- Ba5Rh2Au (Fmmm), Ga substituting for Au, 1 in 4: vdW-DF3-opt2 density of states within about 0.4 eV of the Fermi energy 0.679 states/eV per atom
- Ag3I2ClBr6 (C2/m): r²SCAN+D3(BJ) mh* (harmonic average over directions) 1.110 m_e
- cobalt diselenide (CoSe2) (C2/m), (001) surface plane, 8.0 Å thick film: HSE03 electron work function 5.12 eV
- lithium niobium oxide (Li5NbO5) (C2/c): LC-ωPBE computed largest gap near EF 10.76 eV, computed energy gap between occupied and unoccupied states 10.76 eV
- intermetallic Pt2AuZn7(11-20) (P3m1), 4.3 Å thick film: r2SCAN (remark: doubtful) density of states within about 0.2 eV of the Fermi energy 0.330 states/eV per atom
- lithium chromium bromide (LiCrBr4) (P2/m), 2D sheet, thickness 1 layer: r²SCAN+rVV10 ΔEf -1.42 eV/atom
- NiAg2Cu4 (I4mm), neutral Ni vacancy, 35-atom cell: r2SCAN density of states within about 0.4 eV of the Fermi energy 0.400 states/eV per atom
- NiAs-type aluminum phosphide (P63/mmc), Ir(Al), with 6.25% iridium: r2SCAN density of states within about 0.4 eV of the Fermi energy 0.111 states/eV per atom
- CuSiAsS(11-20) (R3m), 5.6 Å thick film: r²SCAN+SOC (remark: doubtful: it includes the strain energy of another functional's geometry) surface formation energy 0.67 J/m²
- tin lead cadmium sulfide (SnPb2CdS4) (P4/mmm): PET-MAD-S 1.6 (machine-learned potential) (remark: doubtful: the cell and its end members may not have kept one structure) mixing energy relative to Sn3CdS4 and Pb3CdS4 in the Pm-3m structure 4.176 meV atom⁻¹
- sodium beryllium arsenide (NaBe4As3) (R-3m), neutral O(i), periodic cell with 32 atoms: B1WC computed largest gap near EF 1.447 eV, computed energy gap between occupied and unoccupied states 1.447 eV
- intermetallic Mg5ZrTa3 (Imm2): SG4 computed band gap 0.00 eV